## interstitial H near the interface of SiO2 on Si(110), 3.0 Å into the amorphous SiO2 from interface 2, bonded to 1 O at charge +1, bonded to 1 Si at charge -1
TASK results
remark: one site in one model; shallow levels aren't counted; its depth differs with its charge
stable charge with the Fermi level at the VBM of Si: 1 e
stable charge with the Fermi level at the CBM of Si: -1 e

## N-vacancy center plus extra H in the near-interface region of the Si3N4/Si(001) structure, 0.3 Å into the amorphous Si3N4 from interface 1
r2SCAN results
remark: one site in one model; shallow levels aren't counted; the passivant doesn't stay bonded at the defect; the defect moves or rebonds away from this site; includes a wider rearrangement of the stack; its depth differs with its charge
stable charge with the Fermi level at the VBM of Si: 2 e
stable charge with the Fermi level at the CBM of Si: 0.00 e

## interstitial H near the interface of HfO2/SiO2 on Si(001), 2.8 Å into the amorphous SiO2 from interface 3, the second interface of SiO2 with HfO2, bonded to 1 O at charge +1, bonded to 1 Hf at charge -1
HISS results
remark: one site in one model; shallow levels aren't counted
stable charge with the Fermi level at the VBM of Si: 1 e
stable charge with the Fermi level at the CBM of Si: -1 e